First-principles data

Formula, Symmetry, Functional, Remark, Result
monoclinic NaPdZr2F11, C2/m, HSE06, -, calculated bandgap 4.45 eV
tetragonal VCoGa2, P4/mmm, r²SCAN, -, λ at the reflectance dip 420 nm; dip reflectance 40 %
triclinic Bi3W2SbO12, P1, r²SCAN, -, 6s-projected electron count per Bi site in the occupied bands 1.8; occupied Bi 6s band center relative to the valence band maximum -8.39 eV; 6p-projected electron count per Bi site in the occupied bands 1.3; occupied Bi 6p band center relative to the valence band maximum -3.83 eV; 5d-projected electron count per W site in the occupied bands 3.1; occupied W 5d band center relative to the valence band maximum -5.03 eV
tetragonal MnSbF4, I4_1/amd, r2SCAN+U, elastically unstable, D_calc 4.40 g/cm^3
Tl2RaBr8, C2/m, r2SCAN+rVV10 shifted to the HSE06 gap, -, "calculated absorption threshold measured from the band-gap energy 0.06 eV; photon energy at which the direct absorption coefficient reaches 10 μm⁻¹ 2.96 eV; α_direct at λ = 589 nm 0.00 per μm; ideal solar cell efficiency η (thickness L = 0.5 μm, direct absorption) 12.1 %"
hexagonal Ba5Ga5Pb, P-6m2, r²SCAN, -, interband ε2 averaged over 800–2500 nm 21
orthorhombic Eu2Ir2GeC, Immm, r²SCAN, -, orbital-resolved DOS at EF for Eu 5d (eV⁻¹ per Eu atom) 0.18; orbital-resolved DOS at EF for Eu 4f (eV⁻¹ per Eu atom) 1.10; orbital-resolved DOS at EF for Ir 5d (eV⁻¹ per Ir atom) 0.21; orbital-resolved DOS at EF for Ge 4s (eV⁻¹ per Ge atom) 0.012; orbital-resolved DOS at EF for Ge 4p (eV⁻¹ per Ge atom) 0.21; orbital-resolved DOS at EF for C 2p (eV⁻¹ per C atom) 0.15
monoclinic Li3CeTh2Te6, C2/m, r2SCAN+rVV10, -, formation energy per atom -1.33 eV atom⁻¹
cubic ZrMn3Rh4, Im-3m, r²SCAN, -, formation energy per atom -0.62 eV atom⁻¹
rhombohedral Cd4MnS5, R3m, r2SCAN+rVV10, -, magnetization M 0.00 μB per atom
monoclinic GaPSe2S2, C2, r2SCAN+rVV10, -, me* along b 0.55 mₑ; me* at 12° from c 0.71 mₑ; electron effective mass m* along a direction tilted 12° from the reciprocal axis a* 1.1 mₑ
monoclinic RaBe2H6, C2/c, r2SCAN shifted to the HSE06 gap, -, refractive index at 589 nm normal to the bc plane 1.88; refractive index nb at 589 nm 1.92; real part of the refractive index for E ∥ c at 589 nm 1.96